Simulation summary

compound & symmetry & theory & remark & B/G & longitudinal speed of sound [km s⁻¹] & transverse speed of sound [km s⁻¹] & average speed of sound [km s⁻¹] & Debye temperature TD [K] & κph,min [W/(m K)] \\
\hline
hafnium indium nitride (Hf₆InN) & R-3, #148 & r²SCAN & metallic, and in good metals electrons carry most of the heat & 2.15 & 4.09 & 2.19 & 2.45 & 270 & 0.65 \\
NiTi2(PO4)3 & R-3c & r2SCAN+U & - & 2.30 & 8.30 & 4.36 & 4.87 & 632 & 1.8 \\
ScNi4B & P6/mmm & r²SCAN & metallic, and in good metals electrons carry most of the heat & 2.21 & 6.55 & 3.48 & 3.89 & 514 & 1.5 \\
lanthanum cobalt iridium arsenide (La₂CoIr₃As₄) & P-4m2, #115 & r²SCAN & metallic, and in good metals electrons carry most of the heat & 2.53 & 4.52 & 2.30 & 2.58 & 290 & 0.72 \\
La₆N₂Se₃S & C2/m, #12 & r²SCAN & metallic, and in good metals electrons carry most of the heat & 1.89 & 4.81 & 2.68 & 2.98 & 306 & 0.67 \\
Pd-Au-Al compound PdAu₂Al₆ & Immm, #71 & r²SCAN & metallic, and in good metals electrons carry most of the heat & 2.82 & 5.04 & 2.47 & 2.78 & 317 & 0.81 \\
MgZn₂TeO₆ & C2/c, #15 & r²SCAN & - & 2.76 & 5.38 & 2.66 & 2.99 & 383 & 1.1 \\
vanadium germanide (V₅Ge₃) & P6₃/mcm, #193 & r²SCAN & metallic, and in good metals electrons carry most of the heat & 1.39 & 5.96 & 3.61 & 3.99 & 489 & 1.2 \\
NaBiSeS & R3m & r2SCAN+rVV10 & - & 1.61 & 3.74 & 2.18 & 2.42 & 246 & 0.53 \\
lanthanum platinum aluminum silicide (LaPt₂AlSi) & P4/nmm, #129 & r²SCAN & metallic, and in good metals electrons carry most of the heat & 3.63 & 4.32 & 1.94 & 2.19 & 245 & 0.64 \\
Ti-Ta-Mo compound Ti₂TaMo₃ & Cmmm, #65 & r²SCAN & metallic, and in good metals electrons carry most of the heat & 6.54 & 4.93 & 1.76 & 2.00 & 236 & 0.74 \\
V-Cr compound VCr & Pm-3m, #221 & r²SCAN & metallic, and in good metals electrons carry most of the heat & 2.01 & 5.81 & 3.18 & 3.54 & 452 & 1.2 \\
La4IrAg & F-43m & r²SCAN & metallic, and in good metals electrons carry most of the heat & 8.59 & 2.72 & 0.86 & 0.98 & 95 & 0.26 \\
Hf3Ni8Ga & R3m & r²SCAN & metallic, and in good metals electrons carry most of the heat & 2.40 & 5.11 & 2.64 & 2.96 & 374 & 1.0 \\
CaLa3Pd4 & Im-3m & r²SCAN & metallic, and in good metals electrons carry most of the heat & 3.52 & 3.59 & 1.63 & 1.84 & 190 & 0.46 \\
copper magnesium nickel oxide (CuMg₃₀NiO₃₂) & P4/mmm, #123 & r2SCAN+U & - & 1.35 & 9.38 & 5.73 & 6.32 & 895 & 2.6 \\
ScNi2Zn & Fm-3m & r²SCAN & metallic, and in good metals electrons carry most of the heat & 4.28 & 5.06 & 2.14 & 2.42 & 303 & 0.92 \\
FeSn₂V₃(PO₄)₆ & P1, #1 & r2SCAN+U & - & 1.06 & 5.48 & 3.54 & 3.89 & 494 & 1.3 \\
La₄P₃S & Cmmm, #65 & r2SCAN+rVV10 & metallic, and in good metals electrons carry most of the heat & 1.67 & 5.28 & 3.05 & 3.38 & 335 & 0.70 \\
calcium silver magnesium fluoride (CaAg₂MgF₆) & P2₁/c, #14 & r²SCAN & - & 3.08 & 4.90 & 2.33 & 2.63 & 329 & 0.94 \\
silver scandium telluride (AgScTe₂) & P2/m, #10 & r2SCAN+rVV10 & - & 2.70 & 3.42 & 1.71 & 1.91 & 186 & 0.41 \\
LaFeCoP2 & I-4m2 & r²SCAN & metallic, and in good metals electrons carry most of the heat & 1.64 & 6.09 & 3.53 & 3.92 & 465 & 1.2 \\
Y3Sc2Al3 & Immm & r²SCAN & metallic, and in good metals electrons carry most of the heat & 1.59 & 5.55 & 3.25 & 3.60 & 372 & 0.81 \\
Ca-Sc-Au compound Ca₃ScAu₄ & P4/mmm, #123 & r²SCAN & metallic, and in good metals electrons carry most of the heat & 2.68 & 3.34 & 1.67 & 1.87 & 198 & 0.47 \\